Simulation summary

NiCu in Cmmm / EAM (force field) / atomic volume 12 Å³/atom
Cd5SeTe4 in #139, pressure: 1 GPa / PBEsol / atomic volume 26 Å³/atom
BiEuPt in #187, pressure: 2 GPa / MACE-MPA-0 (machine-learned potential) (remark: doubtful: it relaxed to a cell whose proportions differ from the given one's by over 8%) / atomic volume 26 Å³/atom
CoFeMn in #107, -1% [110] uniaxial strain / vdW-DF-cx (remark: doubtful) / atomic volume 10 Å³/atom
NbMnCoIn in F-43m / PBEsol / atomic volume 14 Å³/atom
Co3RuSi4 in #146, (0001)-plane biaxial strain: -1% / PBEsol / atomic volume 11 Å³/atom
MoO6W in #99, (001)-plane biaxial strain: -2.4% / PBE / atomic volume 15 Å³/atom
AlInO5Zn2 in #194 / r2SCAN+D4 / atomic volume 11 Å³/atom
GaN2Sc in #115, +3% [100] uniaxial strain / revPBE / atomic volume 14 Å³/atom
Al2N5Sc3 in #12, (100)-plane biaxial strain: +1.5% / PET-OMAD-S (machine-learned potential) / atomic volume 10 Å³/atom
GaS8W4 in #216 / PET-MAD-S 1.6 (machine-learned potential) / atomic volume 18 Å³/atom
CGaMo2 MAX phase in #194, -2.4% [1-100] uniaxial strain / PBEsol / atomic volume 13 Å³/atom
BaCuFO in #129 / PBE / atomic volume 16 Å³/atom
GePtS2Se2 in #156 / PBE+D3(BJ) / atomic volume 20 Å³/atom
TiWN2 in Pmm2 / r2SCAN / atomic volume 10 Å³/atom
Al2As2InSb in #8 / PBE / atomic volume 27 Å³/atom